[GGA-PBE] Co₄Fe₅Pd [P4/mmm, tetragonal] (remark: doubtful: the k-mesh, or the interpolation on it, may be too coarse): near-Fermi-level density of states (DOS, window half-width ≈ 0.2 eV) = 0.722 states/eV per atom, spin polarisation near the Fermi level = -58.16 %
[GGA-PBEsol] Mg₄O₈SnTi [P2/m, monoclinic]: lowest optical phonon frequency at Γ (imaginary shown as negative) = -99.73 cm-1, orientationally averaged electronic relative permittivity εr,∞ = 3.996, directionally averaged long-wavelength refractive index = 1.999